DFT (PBE) gives CdTe (+0.8% uniaxial strain along [001]) a strain energy Es of 0.145 meV/atom and a longitudinal stress in uniaxial tension (+) or compression (−) of 0.192 GPa.
DFT (r2SCAN) predicts that Sn4S5Se2Te (Cm) (+1.5% biaxial strain in the (001) plane) has a strain energy Es of 3.290 meV/atom and a mean in-plane stress (negative in compression) of 1.373 GPa.
DFT (PBE) gives PbSi5N8 (R-3m, No. 166) (+3% biaxial strain in the (0001) plane) a strain energy Es of 29.72 meV/atom and a mean in-plane stress (negative in compression) of 15.72 GPa.
DFT (PBEsol) predicts that A15 Mo3Si (Pm-3n, No. 223) (+3% shear strain between [110] and [001]) has a strain energy Es of 4.899 meV/atom and a shear component of the stress tensor of 3.605 GPa.
PET-OMAD-S (machine-learned potential) gives Hf2TiN3 (C2/m) (-3% uniaxial strain along [001], other dimensions held) a strain energy Es of 14.45 meV/atom and a longitudinal stress in uniaxial tension (+) or compression (−) of -14.88 GPa.
DFT (PBEsol) predicts that BeHgZn2Te4 (Pm) (+3% biaxial strain in the (001) plane) has a strain energy Es of 13.34 meV/atom and a mean in-plane stress (negative in compression) of 2.523 GPa.
DFT (PBE) predicts that Cs2BrI (P4/mmm) (-1% biaxial strain in the (001) plane) has a strain energy Es of 0.822 meV/atom and a mean in-plane stress (negative in compression) of -0.273 GPa.
PET-MAD-S 1.6 (machine-learned potential) predicts that Zr6CN5 (C2/m) (+1.5% biaxial strain in the (010) plane, other dimensions held) has a strain energy Es of 9.403 meV/atom and a mean in-plane stress (negative in compression) of 7.803 GPa.
DFT (PBEsol) gives In2GaAlO6 (P-6m2, No. 187) (-2.25% biaxial strain in the (0001) plane, other dimensions held) a strain energy Es of 18.04 meV/atom and a mean in-plane stress (negative in compression) of -11.32 GPa.
GFN1-xTB (tight binding) predicts that WSSe (P3m1, No. 156) (-0.75% uniaxial strain along [11-20]) has a strain energy Es of 0.619 meV/atom and a longitudinal stress in uniaxial tension (+) or compression (−) of -1.478 GPa.
SevenNet-0 (machine-learned potential) gives Si3C (P3m1, No. 156) (+2.4% biaxial strain in the (0001) plane) (remark: doubtful: it relaxed to a cell whose proportions differ from the given one's by over 8%) a strain energy Es of 3.498 meV/atom and a mean in-plane stress (negative in compression) of 1.603 GPa.
PET-OMAD-S (machine-learned potential) predicts that Ti3VWC5 (R3m) (+1.5% shear strain between [0001] and [1-100]) has a strain energy Es of 1.244 meV/atom and a shear component of the stress tensor of 2.796 GPa.
MEAM (force field) predicts that AlN (-0.8% biaxial strain in the (10-10) plane) has a strain energy Es of 1.256 meV/atom and a mean in-plane stress (negative in compression) of -2.400 GPa.
DFT (PBEsol) predicts that C3Si (P-4m2) (+1% biaxial strain in the (001) plane) has a strain energy Es of 2.779 meV/atom and a mean in-plane stress (negative in compression) of 5.984 GPa.
DFT (PBEsol) predicts that RbAlPBr (Cc, No. 9) (+1.5% biaxial strain in the (100) plane) has a strain energy Es of 1.236 meV/atom and a mean in-plane stress (negative in compression) of 0.452 GPa.
DFT (r2SCAN) gives Ruddlesden-Popper Sr2TiO4 (+1% uniaxial strain along [100]) a strain energy Es of 0.863 meV/atom and a longitudinal stress in uniaxial tension (+) or compression (−) of 2.187 GPa.